1. hydrogenated amorphous Si network (H₁₂Si₁₀₈) in which 10% of the atoms are H, reaction Si-H + H2 → Si-H + H2 of one molecule with one Si-H bond, at one 1.49 Å bond picked for a low transition state, with the attacked Si bonded to 2 H and 2 Si, and the leaving H to 1 Si: r2SCAN+rVV10 (remark: a learned potential made the glass) calculated HOMO–LUMO gap at Γ of the initial molecule-free cell 1.25 eV, calculated Γ-point electronic gap of the cell in the initial state (molecule in place, not yet reacted) 1.25 eV, calculated product-state energy gap of the cell at the Gamma point 1.25 eV
2. single Ni adatom supported on a MoSe₂ monolayer sheet, without surface reaction: HSE06+D3(BJ)//r2SCAN+rVV10 (remark: the same calculation in r2SCAN+rVV10 missed its lab check) energy required to remove the adatom from the surface to vacuum as a free atom 2.12 eV
3. elementary step CCO* → C2* + O* on O-covered Ru(0001) with 13.8 preadsorbed O atoms per nm², surface cell area 1.02 nm²: optB88-vdW//rev-vdW-DF2 (remark: the same calculation in rev-vdW-DF2 missed its lab check on clean surfaces' barriers) forward activation barrier from the adsorbed reactant 4.47 eV, reverse activation energy relative to the separately adsorbed products 0.76 eV, ΔΔE_TS (covered − clean, each vs. gas phase) 4.15 eV
4. gas-phase dissociative electron attachment e⁻ + VMe4 → VMe3 + CH3⁻: PBE0-D3(BJ)//ωB97X-D3(BJ) (remark: not checked against measurements) reaction threshold energy from thermochemistry at 0 K 2.25 eV